First-principles data

When tetragonal TaCoNi₂ (#139) is calculated with SevenNet-l3i5 (machine-learned potential) (remark: without LO-TO splitting), the top optical phonon is 253 cm⁻¹.
We ran SevenNet-0 (machine-learned potential) on MnFeCo20Pt2 (Amm2) (remark: without LO-TO splitting) and found that its top optical phonon is 282 cm⁻¹.
We ran PET-OMat-S (machine-learned potential) on Cs2RbRuF6 (I4/m) (remark: without LO-TO splitting) and found that its top optical phonon is 511 cm⁻¹.
We ran PET-OMat-S (machine-learned potential) on CaRuN3 (Cmcm) (remark: without LO-TO splitting) and found that its top optical phonon is 1483 cm⁻¹.